Simulation summary

formula & space group & case & method & result \\
\hline
monoclinic palladium platinum nickel oxide (PdPtNi$_2$O$_4$) & C2/m & biaxially strained by +2.4% in the (100) plane & DFT-LDA & lattice parameter along the a axis 11.75 Å; cell parameter along the b axis 2.880 Å; unit-cell edge length c 5.018 Å; mass density 9.544 g/cm³; mean NN distance 1.926 Å; min. Pd–1NN distance 1.961 Å \\
rhombohedral ZnSiN$_2$ & R3m & - & r2SCAN+rVV10 & harmonic average of the effective mass of holes over crystal directions 0.678 m₀ \\
SnSi2Ge3 & C2221 & - & GGA-PBEsol & mass density 4.626 g/cm³; mean NN distance 2.444 Å; lattice parameter along the a axis 5.742 Å; cell parameter along the b axis 17.14 Å; unit-cell edge length c 5.730 Å \\
orthorhombic Pb$_6$Sn$_2$Se$_3$Te$_5$ & Amm2 & - & GGA-PBEsol & formation energy per atom -0.40 eV/atom \\